Simulation summary

formula	symmetry	system	functional	remark	result
intermetallic CrIr	P-6m2, no. 187	-	DFT-PBEsol	-	calculated energy gap 0.00 eV
In2Te3 (diindium tritelluride)	P1, no. 1	free-standing 2D crystal, 3 layers thick	DFT (LDA)	doubtful	electron affinity 5.42 eV
copper iron sulfide (CuFe2S3)	Pnma, no. 62	(010) facet, thickness t = 14.4 Å	DFT-PBEsol	doubtful: this method may have relaxed the cell to another structure than the given one	mean density of states in a window of roughly ±0.2 eV centred on EF 0.724 states/eV per atom
strontium lead sulfide (Sr4PbS5)	I4/mmm, no. 139	-	r²SCAN+rVV10	-	mean atomic volume 27.0 Å3/atom
SrPdTe	I41md	(110) surface, 9.4 Å film	SCAN+rVV10	doubtful: it includes the strain energy of another functional's geometry	surface energy 0.68 J/m^2
LaNiGeN	P4/nmm	-	MACE-MPA-0 (machine-learned potential)	-	ΔEf -0.90 eV per atom
Ga2In3P4As	Cm, no. 8	neutral missing phosphorus atom (site 2 of 4), relative to the pure elements, supercell of 30 atoms	SCAN+rVV10	doubtful: it includes the strain energy of another functional's geometry	energy of formation 2.99 eV
Mg4TeSeS10	P-1, no. 2	-	DFT-r2SCAN	doubtful: the cell and its end members may not have kept one structure	mixing enthalpy with respect to C2/c Mg2TeS5 and C2/c Mg2SeS5 -1.526 meV/atom
HfTa4C5 (tetratantalum hafnium pentacarbide)	I4/m, no. 87	(001) facet, thickness t = 6.7 Å	DFT-PBEsol	-	work function Φ 3.34 eV
Bi2OS2	Cmc2_1, no. 36	-	mBJ	-	absorption edge at α = 10 μm⁻¹ 2.716 eV; reflectance at 589 nm 30.21 %; n(589 nm) 3.441; k at 589 nm 0.001; n(193 nm) 1.286; k at 193 nm 2.017
ordered Cd0.5Zn0.5Se	R3m, no. 160	neutral missing zinc atom (site 2 of 2), relative to the pure elements, supercell of 32 atoms	vdW-DF-cx	doubtful: it includes the strain energy of another functional's geometry	energy of formation 2.91 eV
bcc molybdenum	-	-	DFT-HSE06	-	mean density of states in a window of roughly ±0.4 eV centred on EF 0.477 states/eV per atom